Computed values

| formula | space group | system | theory | remark | result | experiment |
|---|---|---|---|---|---|---|
| BaCaZnP2 | Cmc21 | Fe on Zn's site | HSE06 | - | (+/0) thermodynamic transition level above the valence band edge 0.17 eV; donor ionization energy (+/0) 1.02 eV | - |
| barium aluminum fluoride (Ba3Al2F12) | Pnnm | O_F center, crystallographic site 4f, (x, y, z) = (0, 0.5, 0.37) | r2SCAN with HSE06 band edges | - | (+/0) thermodynamic transition level above the valence band edge 0.45 eV; donor ionization energy (+/0) 8.77 eV; acceptor ionization energy (0/-) 3.14 eV; (0/-) thermodynamic transition level below the conduction band edge 6.07 eV | - |
| gallium selenide (GaSe2) | P1 | Sb_Se center, site 1a: 0.4 0.49 0.43 | DD-RSH-CAM | - | (+/0) thermodynamic transition level above the valence band edge 0.93 eV; donor ionization energy (+/0) 0.87 eV; acceptor ionization energy (0/-) 1.13 eV; (0/-) thermodynamic transition level below the conduction band edge 0.67 eV | - |
| brannerite-type magnesium metavanadate | - | Va_V center | HSE06 | - | (-/2-) thermodynamic transition level above the valence band edge 3.08 eV; (-/2-) thermodynamic transition level below the conduction band edge 1.08 eV | - |
| Mg2Cd3TeS4 | I-4m2 | S vacancy, site 4f at 0 0.5 0.64 | DD-RSH-CAM | further charges may be stable | (2+/0) thermodynamic transition level above the valence band edge 1.05 eV; (2+/0) thermodynamic transition level below the conduction band edge 1.26 eV | - |
| Ga2MgS2Se2 | R-3m | Si_Ga center | HSE06 | further charges may be stable | (+/-) thermodynamic transition level above the valence band edge 2.35 eV; (+/-) thermodynamic transition level below the conduction band edge 0.03 eV | - |
| C9H7NO4Zn | C2/c | Vac_N center | HSE06 | - | (+/0) thermodynamic transition level above the valence band edge 0.71 eV; donor ionization energy (+/0) 3.98 eV; acceptor ionization energy (0/-) 3.13 eV; (0/-) thermodynamic transition level below the conduction band edge 1.56 eV | - |
| Sr2GaTaO6 | I4/m | O vacancy, site 4e at 0 0 0.25 | DD-RSH-CAM | further charges may be stable | (2+/+) thermodynamic transition level above the valence band edge 4.41 eV; (2+/+) thermodynamic transition level below the conduction band edge 2.57 eV; (+/0) thermodynamic transition level above the valence band edge 4.42 eV; donor ionization energy (+/0) 2.55 eV; acceptor ionization energy (0/-) 5.56 eV; (0/-) thermodynamic transition level below the conduction band edge 1.41 eV | - |
| Ag2In2TeSe3 | C2 | Sn on In's site | HSE06 | - | (+/0) thermodynamic transition level above the valence band edge 0.92 eV; donor ionization energy (+/0) 0.01 eV | - |
| LaZnSbO | P4/nmm | Zn vacancy | HSE06 | - | acceptor ionization energy (0/-) 0.01 eV; (0/-) thermodynamic transition level below the conduction band edge 0.57 eV; (-/2-) thermodynamic transition level above the valence band edge 0.05 eV; (-/2-) thermodynamic transition level below the conduction band edge 0.53 eV | - |
| GeSe3Si | C2/m | H_i center | HSE06 | - | (+/-) thermodynamic transition level above the valence band edge 0.94 eV; (+/-) thermodynamic transition level below the conduction band edge 0.60 eV | - |
| SrCuTeF | P4/nmm | F vacancy | HSE06 | - | (+/0) thermodynamic transition level above the valence band edge 1.20 eV; donor ionization energy (+/0) 1.34 eV; acceptor ionization energy (0/-) 2.33 eV; (0/-) thermodynamic transition level below the conduction band edge 0.21 eV | - |
| SrTeO4 (strontium tellurate) | Pbcn | O_i center | HSE06 | further charges may be stable | (+/0) thermodynamic transition level above the valence band edge 1.84 eV; donor ionization energy (+/0) 2.48 eV; acceptor ionization energy (0/-) 3.18 eV; (0/-) thermodynamic transition level below the conduction band edge 1.14 eV; (-/2-) thermodynamic transition level above the valence band edge 3.18 eV; (-/2-) thermodynamic transition level below the conduction band edge 1.14 eV | - |
| YWN3 | P21/m | N vacancy, site 2e at 0.56 0.25 0.66 | HSE06 | further charges may be stable | (3+/2+) thermodynamic transition level above the valence band edge 1.55 eV; (3+/2+) thermodynamic transition level below the conduction band edge 0.84 eV; (2+/+) thermodynamic transition level above the valence band edge 1.57 eV; (2+/+) thermodynamic transition level below the conduction band edge 0.82 eV | - |
| MoSeS (molybdenum sulfide selenide) | P-6m2 | Se_Mo center, site 1a: 0 0 0 | r2SCAN+rVV10 with HSE06 band edges | further charges may be stable | acceptor ionization energy (0/-) 0.67 eV; (0/-) thermodynamic transition level below the conduction band edge 0.31 eV | - |
| magnesium aluminum selenide (MgAl2Se4) | R-3m | H_i center | HSE06 | - | (+/-) thermodynamic transition level above the valence band edge 0.99 eV; (+/-) thermodynamic transition level below the conduction band edge 1.09 eV | - |
| 27R-silicon carbide | - | Al_Si center, site 3a: 0 0 0.44 | HSE06 | further charges may be stable | acceptor ionization energy (0/-) 0.39 eV; (0/-) thermodynamic transition level below the conduction band edge 2.53 eV | SiC (6H, P63mc): defect level above the valence band = 0.257 eV (for Al, acceptor, optical ionisation energy); SiC (phase not stated): defect level above the valence band = 0.25 eV (for Al, acceptor) |
| calcium aluminum antimonide (Ca5Al2Sb6) | Pbam | Vac_Sb center, site multiplicity 4, Wyckoff letter h, frac. coords 0.02 0.4 0.5 | HSE06 | - | (+/0) thermodynamic transition level above the valence band edge 0.44 eV; donor ionization energy (+/0) 0.19 eV; acceptor ionization energy (0/-) 0.55 eV; (0/-) thermodynamic transition level below the conduction band edge 0.08 eV | - |
| SbScTe3 | Pnma | Vac_Sc center | r2SCAN+rVV10 with HSE06 band edges | - | (+/-) thermodynamic transition level above the valence band edge 0.29 eV; (+/-) thermodynamic transition level below the conduction band edge 0.86 eV; (-/3-) thermodynamic transition level above the valence band edge 0.54 eV; (-/3-) thermodynamic transition level below the conduction band edge 0.61 eV | - |
| N2PtS2 | C2/m | C_N center | HSE06 | - | (+/0) thermodynamic transition level above the valence band edge 1.50 eV; donor ionization energy (+/0) 1.16 eV; acceptor ionization energy (0/-) 1.98 eV; (0/-) thermodynamic transition level below the conduction band edge 0.69 eV | - |
| Cu2ZnGeTe4 | I-4 | Zn vacancy | r2SCAN+rVV10 with HSE06 band edges | - | acceptor ionization energy (0/-) 0.02 eV; (0/-) thermodynamic transition level below the conduction band edge 0.53 eV; (-/2-) thermodynamic transition level above the valence band edge 0.08 eV; (-/2-) thermodynamic transition level below the conduction band edge 0.46 eV | - |
| pre-perovskite PbTiO3 | I4/m | Ti vacancy | HSE06 | - | (2+/0) thermodynamic transition level above the valence band edge 0.64 eV; (2+/0) thermodynamic transition level below the conduction band edge 2.87 eV; (0/2-) thermodynamic transition level above the valence band edge 1.48 eV; (0/2-) thermodynamic transition level below the conduction band edge 2.04 eV; (2-/4-) thermodynamic transition level above the valence band edge 2.08 eV; (2-/4-) thermodynamic transition level below the conduction band edge 1.43 eV | - |
| monoclinic hafnium oxide | P2_1/c | Al_Hf-N_O | HSE06 | - | (3+/2+) thermodynamic transition level above the valence band edge 1.52 eV; (3+/2+) thermodynamic transition level below the conduction band edge 4.17 eV; (2+/2-) thermodynamic transition level above the valence band edge 2.41 eV; (2+/2-) thermodynamic transition level below the conduction band edge 3.28 eV | - |
| chalcopyrite copper aluminum diselenide | - | Vac_Cu center | HSE06 | - | acceptor ionization energy (0/-) 0.11 eV; (0/-) thermodynamic transition level below the conduction band edge 2.17 eV | - |